According to HSE06 on r2SCAN+rVV10 geometries, a bilayer of GaSe-type GaInS2 (S-In-Ga-S from the bottom) on HfSe2 in AbC BccB stacking (atomic planes listed from the bottom, A/B/C for anions, layers strained to share one in-plane unit cell) (remark: not checked against measurements) has a valence-band maximum (VBM) at Γ vs. vacuum above the slab of -5.676 eV, a fraction of the VBM probability density in layer 1 from the bottom of 100 %, a fraction of the VBM probability density in layer 2 from the bottom of 0.00 %, an E$_{CBM}$ at M w.r.t. the vacuum above the top surface of -4.477 eV, a CBM weight on layer 1 from the bottom of 99 % and a CBM weight on layer 2 from the bottom of 1 %.
At the rev-vdW-DF2 with spin-orbit coupling level, a bilayer of WSiGeN4 (N-Si-N-W-N-Ge-N from the bottom) on WSi2N4 in AbBcBbA CaAbAaC stacking (atomic planes listed from the bottom, A/B/C for anions, layers strained to share one in-plane unit cell) (remark: not checked against measurements) shows an energy of the top of the valence band measured from the vacuum level on the upper side, at 0.03 of the distance from Γ to K of -5.840 eV, a fraction of the VBM probability density in layer 1 from the bottom of 7 %, a fraction of the VBM probability density in layer 2 from the bottom of 93 %, a CBM energy at the K point referenced to the top-surface vacuum level of -4.138 eV, a CBM weight on layer 1 from the bottom of 100 % and a CBM weight on layer 2 from the bottom of 0.00 %.
According to r2SCAN+rVV10, ZrSSe (S-Zr-Se from the top) on GaSe in the AbbA CaB stacking (atomic planes listed from the bottom, A/B/C for anions, layers strained to share one in-plane unit cell) (remark: not checked against measurements) has an energy of the top of the valence band measured from the vacuum level on the upper side, at 0.18 of the distance from Γ to K of -5.877 eV, a fraction of the VBM probability density in layer 1 from the bottom of 88 %, a fraction of the VBM probability density in layer 2 from the bottom of 12 %, an E$_{CBM}$ at M w.r.t. the vacuum above the top surface of -5.130 eV, a CBM weight on layer 1 from the bottom of 0.00 % and a CBM weight on layer 2 from the bottom of 100 %.
According to HSE06 on r2SCAN+rVV10 geometries, a single quintuple layer of Al$_2$Se$_2$Te in the α-In$_2$Se$_3$ type with Se-Al-Te-Al-Se atomic sheets from the bottom (relaxed from a polar start, tetrahedral metal below and octahedral metal above) (remark: not checked against measurements; another form is lower than the polar one) has a valence-band maximum (VBM) at Γ vs. vacuum above the slab of -5.928 eV and an E$_{CBM}$ at M w.r.t. the vacuum above the top surface of -4.840 eV.
According to r2SCAN+rVV10, an antiparallel bilayer of CdI2-type ZnBr2 on PtSe2 in AbC AcB stacking (sites lettered from the bottom, anions in capitals, strained to a common lattice) (remark: not checked against measurements) has an energy of the top of the valence band measured from the vacuum level on the upper side, at 0.10 of the distance from Γ to K of -5.784 eV, a fraction of the VBM probability density in layer 1 from the bottom of 100 %, a fraction of the VBM probability density in layer 2 from the bottom of 0.00 %, a conduction band edge position E$_c$ relative to the upper vacuum level, at 0.44 of the way from the zone center to M of -4.178 eV, a CBM weight on layer 1 from the bottom of 98 % and a CBM weight on layer 2 from the bottom of 2 %.
At the r2SCAN+rVV10 level, a bilayer of SnSSe (S-Sn-Se from the bottom) in AbC AbC stacking (stacking listed bottom to top, anions in uppercase) (remark: not checked against measurements) shows a valence band maximum at 0.04 of the way from Γ to M relative to the upper vacuum level of -6.158 eV, a fraction of the VBM probability density in layer 1 from the bottom of 99 %, a fraction of the VBM probability density in layer 2 from the bottom of 1 %, an E$_{CBM}$ at M w.r.t. the vacuum above the top surface of -5.067 eV, a CBM weight on layer 1 from the bottom of 12 % and a CBM weight on layer 2 from the bottom of 88 %.
According to optB86b-vdW, monolayer boron phosphide on a polar monolayer of α-In2Se3-type Ga2Se3 (2×2 on √3×√3 cells, rotated by 30°, the polar layer strained to fit, the polar layer's dipole away from boron phosphide, which lies on its sixfold side) (remark: not checked against measurements) has an E$_{VBM}$ − E$_{vac}$ (top side) of -5.339 eV and an E$_C$ − E$_{vac}$,top of -4.686 eV.
According to DFT-LDA, a bilayer of GaSe-type GaInS2 (S-In-Ga-S from the bottom) on GaSe in AbbA BccB stacking (atomic planes listed from the bottom, A/B/C for anions, layers strained to share one in-plane unit cell) (remark: not checked against measurements) has an E$_{VBM}$ − E$_{vac}$ (top side) of -5.575 eV and an E$_C$ − E$_{vac}$,top of -4.369 eV.
At the optB86b-vdW level, a heterostructure of monolayer SnS$_2$ on polar monolayer CuBiP$_2$S$_6$ ((√3×√3)R30° on (1×1), polar layer strained to fit, with SnS$_2$ on its Cu-free face and its dipole pointing away from that face) (remark: not checked against measurements) shows an E$_{VBM}$ − E$_{vac}$ (top side) of -6.446 eV and an E$_C$ − E$_{vac}$,top of -5.371 eV.
At the rev-vdW-DF2 level, AcBbA BcCaB-stacked bilayer In$_2$S$_3$ (α-In$_2$Se$_3$ structure) with the tetrahedral sides facing each other (ε$_{xx}$ = ε$_{yy}$ = -4%, atomic planes listed from the bottom, A/B/C for anions and a/b/c for cations) (remark: not checked against measurements; a layer's own planes slip at some shifts, so it may keep its form only by symmetry) shows an E$_{VBM}$ − E$_{vac}$ (top side) of -6.933 eV and an E$_C$ − E$_{vac}$,top of -6.058 eV.
At the HSE06 on r2SCAN+rVV10 geometries level, a bilayer of H-MoSTe (S-Mo-Te from the bottom) in AbA BaB stacking (sites lettered from the bottom, anions in capitals) (remark: not checked against measurements; rough, as the gap is nearly or fully closed) shows a valence-band maximum (VBM) at Γ vs. vacuum above the slab of -3.309 eV, a fraction of the VBM probability density in layer 1 from the bottom of 98 %, a fraction of the VBM probability density in layer 2 from the bottom of 2 %, a CBM energy at the K point referenced to the top-surface vacuum level of -3.232 eV, a CBM weight on layer 1 from the bottom of 0.00 % and a CBM weight on layer 2 from the bottom of 100 %.
According to r2SCAN+rVV10, a bilayer of PtSSe (S-Pt-Se from the bottom) on ZrS2 in AbC AcB stacking (sites lettered from the bottom, anions in capitals, strained to a common lattice) (remark: not checked against measurements) has an energy of the top of the valence band measured from the vacuum level on the upper side, at 0.25 of the distance from Γ to K of -5.706 eV, a fraction of the VBM probability density in layer 1 from the bottom of 18 %, a fraction of the VBM probability density in layer 2 from the bottom of 82 %, an E$_{CBM}$ at M w.r.t. the vacuum above the top surface of -4.664 eV, a CBM weight on layer 1 from the bottom of 99 % and a CBM weight on layer 2 from the bottom of 1 %.
At the DFT (PBEsol) level, monolayer NbOI$_2$ in the NbOI$_2$-type structure (ε$_{biaxial}$ = +1%, optimised from a polar initial guess) (remark: not checked against measurements) shows an E$_{VBM}$ − E$_{vac}$ (top side) of -5.224 eV and an E$_C$ − E$_{vac}$,top of -4.482 eV.
At the HSE06 on r2SCAN+rVV10 geometries level, 1L-PtS$_2$ on polar 1L-Ga$_2$Te$_3$ (α-In$_2$Se$_3$ type) ((2×2)/(√3×√3)R30° supercell, polar layer strained to match, polarization pointing away from PtS$_2$ on its octahedral side) (remark: not checked against measurements) shows a valence band maximum relative to the vacuum above (at 0.47 of the way from Γ to K in the supercell's folded zone) of -5.619 eV, a fraction of the VBM probability density in layer 1 from the bottom of 100 %, a fraction of the VBM probability density in layer 2 from the bottom of 0.00 %, an E$_C$ − E$_{vac}$,top at M (supercell folded Brillouin zone) of -4.937 eV, a CBM weight on layer 1 from the bottom of 93 % and a CBM weight on layer 2 from the bottom of 7 %.
At the HSE06 on r2SCAN+rVV10 geometries level, a bilayer of WSSe (S-W-Se from the bottom) on WSSe (Se-W-S from the bottom) in AbA BcB stacking (at +4% biaxial strain, sites lettered from the bottom, anions in capitals) (remark: not checked against measurements) shows a valence-band maximum (VBM) at Γ vs. vacuum above the slab of -4.817 eV, a fraction of the VBM probability density in layer 1 from the bottom of 46 %, a fraction of the VBM probability density in layer 2 from the bottom of 54 %, a CBM energy at the K point referenced to the top-surface vacuum level of -4.058 eV, a CBM weight on layer 1 from the bottom of 100 % and a CBM weight on layer 2 from the bottom of 0.00 %.
According to rev-vdW-DF2 with spin-orbit coupling, a bilayer of GaSe-type GaInS2 (S-Ga-In-S from the bottom) on PtSe2 in AbC BaaB stacking (atomic planes listed from the bottom, A/B/C for anions, layers strained to share one in-plane unit cell) (remark: not checked against measurements) has an energy of the top of the valence band measured from the vacuum level on the upper side, at 0.25 of the distance from Γ to K of -5.957 eV, a fraction of the VBM probability density in layer 1 from the bottom of 80 %, a fraction of the VBM probability density in layer 2 from the bottom of 20 %, a conduction band edge position E$_c$ relative to the upper vacuum level, at 0.48 of the way from the zone center to M of -4.834 eV, a CBM weight on layer 1 from the bottom of 94 % and a CBM weight on layer 2 from the bottom of 6 %.